First-principles data

Task: estimate the r2SCAN+rVV10 result for ZnGa2Te4 in P-42m.
Answer: Zn-site Vzz -0.176 ×10²¹ V/m², ηQ(Zn) 0.00, absolute value of eQV_zz/h at the zinc nucleus 0.520 MHz, highest Zn NQR frequency 0.156 MHz, Ga-site Vzz 0.32 ×10²¹ V/m² and ηQ(Ga) 0.08